| compound | space group | experiment | method | result |
|---|---|---|---|---|
| NiGe2O5 | P1, no. 1 | - | r²SCAN+U | total magnetic moment per atom 0.00 μ_B/atom |
| barium molybdenum oxide (BaMoO3) | R-3m, no. 166 | BaMoO3 (perovskite type, Pm-3m): density 7.079 g/cm³ (X-ray cell volume) | DFT-r2SCAN | theoretical density 6.80 g/cc; E_hull (compound itself excluded from the hull) 27 meV atom⁻¹; cohesive energy 5.85 eV per atom; Fermi-level density of states 0.21 per eV per atom |
| rubidium protactinium sulfide (RbPaS3) | R-3, no. 148 | - | HSEsol | total magnetic moment per atom 0.00 μ_B/atom |
| cobalt germanide (Co5Ge2) | C2/m, no. 12 | - | DFT-r2SCAN | formation energy 0.06 eV per atom |